{"formula": "trigonal PbB2O3F2", "sg": "No. 157", "case": "neutral fluorine monovacancy (V_F), 24-atom cell", "xc": "rMGGAC", "net spin moment of the cell [μB]": 0.996, "largest spin moment on one atom [μB]": 0.089}